* amorphous InGaZnO4 quenched at 270 K/ps, In atom (neighbours O at 2.05, 2.08, 2.10 and 2.24 Å; nearest metal Ga at 2.94 Å; 2.4 Å from the defect) at an O vacancy (charge +1; the missing O was bonded to 2 In and 1 Ga; nearest metals In at 1.1 Å, In at 2.4 Å, Ga at 2.9 Å, Ga at 3.3 Å and Zn at 3.7 Å): HSE06 on r2SCAN geometries (remark: a learned potential made the glass; the structure isn't a minimum in HSE06; this form is never the stable one in HSE06) s-orbital spin population in the atom's PAW sphere 0.043 electrons, n_p↑ − n_p↓ within the atomic PAW sphere 0.042 electrons, local d spin magnetization in the PAW sphere 0.011 electrons